Relaxed structures from a DFT study of the gas-phase silylation Co(EtCp)2 + SiH4 → Co(EtCp)(SiH3) + EtCpH; EtCpH: 1-ethylcyclopentadiene

They can include metastable forms and fragments. Learned potentials proposed many of the starting structures.

A free molecule (7 C, 1 Co, 12 H and 1 Si atoms, quartet), relaxed in ωB97X-D3(BJ):
21
pbc="F F F"
Co 0.682 -0.856 1.177
C -1.703 1.434 -0.839
H -1.993 2.442 -1.171
H -1.687 1.431 0.262
H -2.491 0.738 -1.169
C -0.339 1.048 -1.407
H -0.381 1.06 -2.511
H 0.411 1.804 -1.123
C 0.157 -0.305 -0.966
C -0.632 -1.416 -0.553
H -1.72 -1.435 -0.488
C 0.238 -2.492 -0.213
H -0.069 -3.484 0.122
C 1.579 -2.05 -0.415
H 2.482 -2.642 -0.265
C 1.524 -0.7 -0.872
H 2.379 -0.066 -1.106
Si 0.444 1.011 2.623
H 1.523 1.169 3.649
H -0.837 1.005 3.399
H 0.432 2.304 1.866

The products' complex (14 C, 1 Co, 22 H and 1 Si atoms, doublet), relaxed in ωB97X-D3(BJ):
38
pbc="F F F"
Co -0.267 0.096 -0.597
C 2.665 -3.394 1.869
H 2.755 -3.368 0.771
H 3.635 -3.715 2.278
H 1.918 -4.161 2.127
C 2.266 -2.028 2.418
H 3.043 -1.28 2.175
H 2.23 -2.058 3.523
C 0.952 -1.509 1.914
C 0.371 -0.201 2.4
H -0.049 -0.348 3.414
C -0.782 0.049 1.439
H -1.567 0.766 1.688
C -1.029 -1.158 0.753
H -2.008 -1.5 0.416
C 0.112 -2.068 1.015
H 0.251 -3.029 0.517
C -2.499 3.013 -1.161
H -2.061 2.831 -0.167
H -2.795 4.072 -1.218
H -3.415 2.406 -1.239
C -1.498 2.663 -2.261
H -0.61 3.307 -2.174
H -1.937 2.881 -3.251
C -1.054 1.224 -2.247
C -1.86 0.09 -2.056
H -2.924 0.093 -1.823
C -1.032 -1.085 -2.165
H -1.374 -2.115 -2.067
C 0.285 -0.676 -2.487
H 1.147 -1.327 -2.631
C 0.302 0.746 -2.469
H 1.157 1.381 -2.695
Si 0.87 1.856 0.223
H 1.184 2.913 -0.789
H 2.214 1.399 0.706
H 0.284 2.634 1.359
H 1.117 0.602 2.493
